Simulation summary

[mBEEF] strontium nickel platinum oxide (Sr2NiPtO6) (P-3m1), on the lattice of Ba2NiPtO6 (remark: doubtful): hole effective mass (harmonic mean over directions) = 3.651 m_0
[r2SCAN] Pd-Hg compound Pd5Hg (P4/mmm): volume = 15.9 Å^3/atom
[r2SCAN] aluminum vanadium carbide (Al4V3C6) (R-3m): ΔEf = -0.27 eV per atom
[HSE06] V-Pt-Zn compound V2Pt3Zn (P4/mmm), +1.6% biaxial strain in the (110) plane: near-Fermi-level density of states (DOS, window half-width ≈ 0.2 eV) = 0.334 states/eV per atom
[r2SCAN] InBi2S4 (Pbam): near-Fermi-level density of states (DOS, window half-width ≈ 0.4 eV) = 0.361 states/eV per atom
[r2SCAN] InGa2P2Sb (Imm2), +0.5% biaxial strain in the (010) plane: lattice parameter a = 4.099 Å, b = 12.38 Å, unit cell dimension c = 5.847 Å, crystal density = 4.904 g/cm^3, average nearest-neighbor distance = 2.448 Å, shortest Sb–neighbor distance in the first coordination shell = 2.640 Å
[WC] Pb2Zn3S2Se3 (Imm2), on the lattice of Cd2Zn3S2Se3 (remark: doubtful: the gap is so narrow that the bands may be crossed or inverted): theoretical direct band gap = 0.842 eV
[PBEsol] CoCu5 (P2/m): net magnetic moment μ = 0.21 Bohr magnetons per atom
[N12-SX] C8H6N2O2Se4 (P-1), -0.8% biaxial strain in the (100) plane: theoretical direct band gap = 1.351 eV
[r2SCAN] ferrocene (C10H10Fe) (P2_1/c), at 4 GPa: theoretical bandgap = 3.11 eV
[HSE06] Mn6Fe3Co2Ni (Cm), +1.5% biaxial strain in the (001) plane, other dimensions held: theoretical bandgap = 0.00 eV
[HSE12s+SOC] Ca-Ir-Ga-Sn compound CaIrGaSn (Cmc2_1), at 1.5 GPa: near-Fermi-level density of states (DOS, window half-width ≈ 0.2 eV) = 0.383 states/eV per atom
[rev-vdW-DF2] V3Se4Te2 (P3m1), spins alternating (11-20) planes (remark: doubtful: the cells may differ in a second way, such as a distortion that only some of them made, so their differences needn't come from the stated change): energy relative to the ferromagnetically initialized configuration = 9.39 meV per V atom
[PBEsol] Ti4SiC3 (P6_3/mmc): near-Fermi-level density of states (DOS, window half-width ≈ 0.4 eV) = 0.268 states/eV per atom
[PBEsol] vanadium copper germanide (VCu2Ge) (I4/mmm), +2% uniaxial strain along [110]: volume = 12.8 Å^3/atom
[r2SCAN+SOC] Lu-Ru-Ga-Zn compound Lu3RuGa2Zn3 (P-62m), on the lattice of Sc3RuGa2Zn3: near-Fermi-level density of states (DOS, window half-width ≈ 0.2 eV) = 0.799 states/eV per atom
[LDA] Hf2V2CN3 (Cmmm) (remark: doubtful: it includes the strain energy of another functional's geometry): ΔEf = -1.69 eV per atom
[r2SCAN+D3(BJ)] SnTaSTe3 (P3m1): crystal density = 7.068 g/cm^3, average nearest-neighbor distance = 2.758 Å, lattice parameter a = 3.818 Å, unit cell dimension c = 13.30 Å, mean Sn-site bond distance (CN = 6) = 2.882 Å
[PBEsol] lithium calcium lead chloride (Li2CaPbCl6) (R3), -1.5% uniaxial strain along [0001]: strain-induced change in total energy = 0.491 meV/atom, axial stress under uniaxial loading (tensile positive) = -0.363 GPa
[vdW-DF3-opt1] AgAuCdSiSe4 (I-4): volume = 25.2 Å^3/atom
[mBJ] MgGeIn2Sb2O8 (Cm), on the lattice of MgGeAl2In2O8: theoretical direct band gap = 2.282 eV
[HSE06+BSE] MgSiS3 (C2/c): 589 nm refractive index with excitonic contributions included = 2.495
[r2SCAN+D3(BJ)] Cu2SiSe3 (Cc), -0.8% biaxial strain in the (010) plane: theoretical direct band gap = 0.749 eV
[HSE03] ScAgGe2 (P4/nmm): wavenumber of the lowest-lying optical phonon at the Brillouin zone centre (negative if imaginary) = 59.64 1/cm